C42F28 (P-1) by r²SCAN+rVV10 → heat of formation -0.72 eV per atom